Calculated properties

1. θ-aluminum oxide, missing O atom (v_O), charge -1, spin 1/2, on the O site with 3 Al at a mean 1.79 Å, about Cs symmetry, nucleus: O with 3 Al at 1.81 to 1.86 Å, 4.18 Å from the atom with the most spin, mean of 2 alike: HSE p-projected spin magnetization within the atom's PAW sphere 0.014 electrons
2. hydroxylated α-cristobalite SiO2(101) with 4.9 single silanols per nm², reaction Sn-O-H* + Hf(NMe2)4 → Sn-O-Hf(NMe2)3* + HNMe2 (next cycle's ligand exchange; following O-H* + SnCl4 → O-SnCl3* + HCl and then O-SnCl3* + H2O → O-SnCl2(OH)* + HCl and then O-SnCl2(OH)* + H2O → O-SnCl(OH)2* + HCl and then O-SnCl(OH)2* + H2O → O-Sn(OH)3* + HCl; the grafted Sn is bonded to one O and one OH of the surface), surface supercell of 1.63 nm²: rev-vdW-DF2//r²SCAN+rVV10 (remark: not checked against measurements; other bonds change too) E(separated products) − E(separated reactants) -1.39 eV, reaction energy ΔE, separated reactants → adsorbed products (before desorption) -2.87 eV, energy of desorption of the gaseous product 1.48 eV